a-In–Ga–Zn–O with cation ratio In:Ga:Zn = 1:1:2, O atom (bonded to 2 In and 1 Zn; 3.71 Å from the defect) at interstitial H (charge -1; as H on metal; nearest metals Ga at 1.6 Å, Zn at 2.1 Å, Ga at 2.6 Å, Zn at 2.7 Å and Ga at 3.1 Å) by DFT-r2SCAN (remark: such values missed their lab check; a learned potential made the glass; usually not the lowest form at this charge) -> oxygen-17 quadrupolar coupling C_Q 5.03 MHz, ηQ 0.34